1. cubic NpSb (Fm-3m, #225): MACE-MPA-0 (machine-learned potential) E_f -0.21 eV/atom
2. D03 Cu3Al: MS1 near-Fermi-level density of states (DOS, window half-width ≈ 0.2 eV) 0.259 states/eV per atom, mean carrier speed at the Fermi energy 12.05 10⁵ m/s
3. cubic Hf4GaO8 (F-43m, #216), -0.5% biaxial strain in the (001) plane: GGA-PBEsol V/N 14.8 Å³/atom
4. orthorhombic LaAuO2 (Pnnm, #58): optB88-vdW calculated band gap 2.38 eV
5. monoclinic Ca2RuSbO6 (C2/m, #12): MACE-MPA-0 (machine-learned potential) arithmetic mean of the Voigt and Reuss shear moduli 42.41 GPa, polycrystalline Young's modulus (Hill) 115.9 GPa, Poisson's ratio (Voigt–Reuss–Hill average) 0.366, longitudinal sound velocity vl (polycrystalline) 6.158 km/s, transverse elastic wave velocity in the polycrystal 2.827 km/s, elastic Debye temperature θD 408.8 K
6. LuGa2Al2 (I4/mmm), +2% biaxial strain in the (001) plane, other dimensions held: r²SCAN-L near-Fermi-level density of states (DOS, window half-width ≈ 0.2 eV) 0.426 states/eV per atom, strain energy 6.759 meV atom⁻¹, avg. in-plane stress (+ = tension) 3.318 GPa
7. tetragonal TaO2 (I41/a, #88): r²SCAN+SOC orientationally averaged effective hole mass (harmonic average) 2.546 m0
8. Ti4TaAl5 (P4/mmm), +0.8% biaxial strain in the (001) plane: r²SCAN V/N 16.3 Å³/atom
9. cubic LiCu3 (Pm-3m, #221), on the lattice of AuCu3: SevenNet-l3i5 (machine-learned potential) bulk modulus B0 54 GPa
10. orthorhombic Mn3Ga4 (Immm, #71): PET-OMat-S (machine-learned potential) lowest zone-centre optic mode frequency (negative when imaginary) -36.83 cm-1
11. 4H-Ge, +3% uniaxial strain along [0001], other dimensions held: Tersoff (force field) strain energy 9.990 meV atom⁻¹, σ_uniaxial (tensile > 0) 4.598 GPa
12. ZrIr2Au (P4/mmm), +2% uniaxial strain along [001], other dimensions held: r²SCAN average nearest-neighbor distance 2.843 angstrom, shortest Ir nearest-neighbour distance 2.843 angstrom, longest center-to-vertex distance in the Ir coordination polyhedron 2.895 angstrom
13. tetragonal Mn3Pt4Cu (P4/mmm, #123): r²SCAN (remark: not the ground state; doubtful: it relaxed to a cell whose proportions differ from the given one's by over 8%) net magnetic moment μ 1.72 μB/atom
14. triclinic CsBH2F2 (P1, #1): GGA-PBEsol (remark: doubtful) orientationally averaged effective hole mass (harmonic average) 8.489 m0
15. Sr2SnI6 (R-3m), at 3 GPa: rev-vdW-DF2 V/N 37.8 Å³/atom
16. tetragonal ordered Ga0.8Al0.2P (I-4m2, #119), at 3 GPa: DD-r²SCANH (remark: doubtful) real refractive index (193 nm) 2.126